Simulation summary

Formula  Space group  System  Theory  Theoretical band gap Eg [eV]  measured
Hg₆TeS₃Se₂  -  sheet, +2.4% biaxial strain in its plane  HSE06@PBE  1.06  -
CrB-type MoB  -  +1% biaxial strain in the (100) plane, other dimensions held  r²SCAN  0.00  unstrained MoB (β, Cmcm): band gap 0 eV (metallic, no gap)
BaAs3  C2/m  -1% uniaxial strain along [001]  r²SCAN-L  0.00  -
PdIr₄Nb₅  P4/mmm  -1% uniaxial strain along [001]  r²SCAN  0.00  -
Al₃AgNiCo  I4/mmm  I4/mmm order with 100% unlike pairs  SCAN  0.00  -
SnAuBa  P6̄m2  -  HSE06  0.00  -
SrAg2SiO3Se  P1  -  HSE12  2.54  -
TiZr₃O₈  I4̄2m  -0.8% biaxial strain in the (001) plane  GW (G0W0 from r²SCAN)  5.45  -
PdCo  Pmma  +1.5% biaxial strain in the (001) plane  PBEsol+SOC  0.00  unstrained Pd0.5Co0.5 (alloy): band gap 0 eV (metallic, no gap)
C₄HN₅  P2₁/c  +1.6% biaxial strain in the (010) plane  HSE06+D3(BJ)  5.24  -
Al₆Se₅S  P3m1  at 1 GPa  HSE06+D3  1.87  -
Pt₃Zr  Pm3̄m  on the lattice of LaPt3  HSE06  0.00  -
Zn₂Cd₂MgO₅  P1  P1 order  HSE06  1.95  -
CaTiPb2O6  F-43m  -  r²SCAN  2.38  -
SrCd2YTe4  Imma  Imma order with 46% unlike pairs  HSE06  0.00  -
SnVNb₂Se₈  P3m1  -  rev-vdW-DF2  0.00  -